Computed values

C₃₂H₁₆CuF₁₂N₈Sb₂ [P1̄] by r2SCAN+rVV10 → magnetic moment per atom 0.01 μB per atom
V(CO3)2 [I-42d] by r2SCAN+U → magnetic moment per atom 0.00 μB per atom
scandium nickel ruthenium carbide (ScNiRu₂C) [P4/mmm] by r2SCAN → magnetic moment per atom 0.21 μB per atom
yttrium titanium iridium oxide (YTiIrO₆) [C2/c] by r2SCAN → magnetic moment per atom 0.00 μB per atom
intermetallic HfTi₂Mn [Immm] by r2SCAN → magnetic moment per atom 0.00 μB per atom
neptunium cobalt germanide (NpCoGe) [P1̄] by r2SCAN → magnetic moment per atom 0.88 μB per atom
intermetallic Ti₂NbPt [P4₂/mmc] by r2SCAN → magnetic moment per atom 0.00 μB per atom
thallium calcium uranium selenide (Tl₃Ca₂USe₆) [C2/m] by r2SCAN+rVV10 → magnetic moment per atom 0.00 μB per atom
rubidium copper uranium selenide (Rb₂Cu₂USe₄) [C2/m] by r2SCAN+rVV10 → magnetic moment per atom 0.00 μB per atom
CaEuO(BO3) [Pnma] by r2SCAN → magnetic moment per atom 0.86 μB per atom
NiNb2O6 [Pbcn] by r2SCAN+U → magnetic moment per atom 0.22 μB per atom
rubidium palladium tin bromide (Rb₂PdSnBr₆) [Fm3̄m] by r2SCAN+rVV10 → magnetic moment per atom 0.00 μB per atom